At the ωB97M-V/SMD//B3LYP-D4 level, the first transition state in the aqueous oxidation of the Ge-Si bond of GeH(OH)2-SiH3 (a cluster model of SiGe) by H2O2 with F⁻ (3 further explicit waters, etchant at 1 mol/L, its parts already together, multistep oxidation; at this point: Si-F forms) shows a Wiberg bond order between the central Ge and the leaving Si of 0.95, a net atomic charge of the germanium centre from intrinsic atomic orbitals of 0.98 e and an IAO partial charge of the leaving silicon atom of 0.46 e.